Calculated properties

SiH2I2 + PH3 → PH2SiHI2 + H2 (gas-phase protonolysis) / r2SCAN-D4//ωB97X-D3(BJ) (remark: the same calculation in ωB97M-V missed its lab check on activation energies) / enthalpy of the singlet transition state relative to the separated reactants at 298 K: 193.4 kJ mol⁻¹
ZnCl2 + SiH2I2 → ZnClI + SiH2ClI (gas-phase ligand exchange) / PBE0-D3(BJ)//ωB97X-D3(BJ) (remark: not checked against measurements) / enthalpy of the singlet transition state relative to the separated reactants at 298 K: 25.9 kJ mol⁻¹